- fcc Cu, Rh on a lattice site (Rh_Cu), 1 in 27: r2SCAN (remark: doubtful) mean density of states in a window of roughly ±0.4 eV centred on EF 0.279 states/eV per atom
- B₄CrW₃ (P1, no. 1), Ga replacing B (Ga_B) (site 4 of 4), 1 in 16: r2SCAN mean density of states in a window of roughly ±0.4 eV centred on EF 0.396 states/eV per atom
- Al₄CrHf (Pmma, no. 51), neutral N interstitial defect (Nᵢ), 24-atom cell: PBEsol mean density of states in a window of roughly ±0.4 eV centred on EF 0.528 states/eV per atom, DOS spin polarization near EF -5.43 %, net magnetic moment of the simulation cell (spin only) 3.343 μ_B, maximum local spin moment 0.836 μ_B
- Co₇Ge₆Zr₄ (Im3̄m, no. 229), Ni replacing Ge (Ni_Ge), 1 in 12: LDA mean density of states in a window of roughly ±0.4 eV centred on EF 0.599 states/eV per atom
- Ba₂O₆YZr (C2/m, no. 12), Cl replacing O (Cl_O) (5-fold site), 1 in 18: OFR2 mean density of states in a window of roughly ±0.4 eV centred on EF 0.764 states/eV per atom
- HfSe₃Te₃Zr₂ (P3m1, no. 156), Bi replacing Te (Bi_Te) (site 3 of 3), 1 in 12: rev-vdW-DF2 mean density of states in a window of roughly ±0.4 eV centred on EF 0.295 states/eV per atom
- BaPt3Cu2 (P6/mmm), neutral Cu-on-Pt antisite, 36-atom cell: PBEsol mean density of states in a window of roughly ±0.4 eV centred on EF 0.476 states/eV per atom
- Mo₄V₅ (I4/mmm, no. 139), neutral antisite Mo on the vanadium sublattice (Mo_V) (next to 4 Mo and 4 V), 27-atom cell: r2SCAN mean density of states in a window of roughly ±0.4 eV centred on EF 0.856 states/eV per atom
- NiRu₂Y₃ (P4/mmm, no. 123): HSE06 mean density of states in a window of roughly ±0.4 eV centred on EF 0.366 states/eV per atom
- SbSc₅Si₂ (Fmmm, no. 69), Ta replacing Sc (Ta_Sc) (4-fold site), 1 in 20: HSE06 mean density of states in a window of roughly ±0.4 eV centred on EF 0.800 states/eV per atom
- La12Y3In (P4/mmm), neutral La vacancy (site 3 of 5), 32-atom cell: PBEsol mean density of states in a window of roughly ±0.4 eV centred on EF 1.424 states/eV per atom
- MgPt₃ (Cmmm, no. 65): PBEsol mean density of states in a window of roughly ±0.4 eV centred on EF 0.653 states/eV per atom
- SrPtAl6 (P4/mmm), neutral H interstitial, 32-atom cell: rVV10 mean density of states in a window of roughly ±0.4 eV centred on EF 0.282 states/eV per atom
- Nb2MoRu4Ag (P4/mmm), neutral Mo-on-Nb antisite (8-fold site), 32-atom cell: HSE06 mean density of states in a window of roughly ±0.4 eV centred on EF 0.489 states/eV per atom
- AuPSr (P6̄m2, no. 187): PBEsol mean density of states in a window of roughly ±0.4 eV centred on EF 0.249 states/eV per atom
- Al₃Ti₂W (Amm2, no. 38): MS-PBEl mean density of states in a window of roughly ±0.4 eV centred on EF 0.698 states/eV per atom
- IrTa (Pmma, no. 51), Mg replacing Ir (Mg_Ir) (site 1 of 2), 1 in 12: LDA mean density of states in a window of roughly ±0.4 eV centred on EF 0.786 states/eV per atom
- CoNi₃Ti₄ (Amm2, no. 38): PBEsol mean density of states in a window of roughly ±0.4 eV centred on EF 0.946 states/eV per atom, highest zone-center phonon frequency of the computed cell 275.5 cm^-1
- CuHfMoTi (P4mm, no. 99): r2SCAN mean density of states in a window of roughly ±0.4 eV centred on EF 0.875 states/eV per atom
- Y2Ir6AlB3 (P-6m2): r2SCAN mean density of states in a window of roughly ±0.4 eV centred on EF 0.365 states/eV per atom, polycrystalline shear modulus in the Voigt-Reuss-Hill approximation 44.90 GPa, VRH Young's modulus 126.6 GPa, mixing energy relative to YIr₃B₂ and YIr₃Al₂ in the P6/mmm structure 53.86 meV/atom, νH 0.410
- Cu₆LaNi₆ (C2/m, no. 12), neutral Ni vacancy defect (Vac_Ni) (10-fold site), 26-atom cell: r2SCAN mean density of states in a window of roughly ±0.4 eV centred on EF 0.770 states/eV per atom
- Sc2NO (R-3m), W substituting for Sc, 1 in 26: optB88-vdW mean density of states in a window of roughly ±0.4 eV centred on EF 0.269 states/eV per atom
- famatinite-type AsCu₃Se₄: HSE12s mean density of states in a window of roughly ±0.4 eV centred on EF 0.101 states/eV per atom
- Ge₄IrLa₂Ni₃ (Cmm2, no. 35): HSE06 mean density of states in a window of roughly ±0.4 eV centred on EF 0.442 states/eV per atom
- Hf3AlN (Cmcm), Ca substituting for Hf (14-fold site), 16.7% Ca: r2SCAN mean density of states in a window of roughly ±0.4 eV centred on EF 0.497 states/eV per atom
- Pd5CuGa6 (C2/m): r2SCAN-L mean density of states in a window of roughly ±0.4 eV centred on EF 0.296 states/eV per atom
- CaPd2PAs (I4mm), Si substituting for As, 1 in 9: PBEsol mean density of states in a window of roughly ±0.4 eV centred on EF 0.400 states/eV per atom
- Pt2Ag (P3), neutral Ag vacancy (next to 5 Ag and 7 Pt), 36-atom cell: HSE06 mean density of states in a window of roughly ±0.4 eV centred on EF 0.569 states/eV per atom
- Zr4GaPN2 (P-6m2), neutral P interstitial, 32-atom cell: r2SCAN+SOC mean density of states in a window of roughly ±0.4 eV centred on EF 0.305 states/eV per atom
- MgCr3Fe2O8 (R3m), neutral O vacancy (next to 2 Cr and 2 Fe), 28-atom cell: PBEsol mean density of states in a window of roughly ±0.4 eV centred on EF 0.500 states/eV per atom, DOS spin polarization near EF 5.75 %, net magnetic moment of the simulation cell (spin only) 16.21 μ_B, maximum local spin moment 3.370 μ_B
- C₂NbTaV (R3m, no. 160), P replacing C (P_C) (next to 3 Ta and 3 V), 1 in 14: r2SCAN mean density of states in a window of roughly ±0.4 eV centred on EF 0.454 states/eV per atom
- IrNiScTi (F4̄3m, no. 216): optB88-vdW mean density of states in a window of roughly ±0.4 eV centred on EF 0.907 states/eV per atom